{"formula": "Ge(100)-(2×1), with one H on each dimer atom", "case": "reaction PH2(tBu) → PH2* + tBu* (PH2(tBu) = (tert-butyl)phosphine), 1.28 nm² cell, gas at 10 Pa", "xc": "transition-state theory on optB88-vdW//r2SCAN+rVV10", "remark": "r2SCAN+rVV10 missed its lab check on sticking probabilities; a higher saddle may lie on the way; a lower path may exist; with estimated vibrations", "log10 of the rate constant from the adsorbed state in s⁻¹ at 250 °C": -18.3}
{"formula": "bare Cu(110)", "case": "reaction MoCl5 → MoCl4* + Cl*, 1.08 nm² cell, gas at 10 Pa", "xc": "transition-state theory on optB88-vdW//r2SCAN+rVV10", "remark": "r2SCAN+rVV10 missed its lab check on sticking probabilities; the saddle may be that of another motion", "log10(net TOF / s⁻¹) at 150 °C, without competing reactions": 4.2, "log10(net TOF / s⁻¹) at 250 °C, without competing reactions": 4.1, "log10(net TOF / s⁻¹) at 350 °C, without competing reactions": 4.0, "log10(net TOF / s⁻¹) at 450 °C, without competing reactions": 3.8}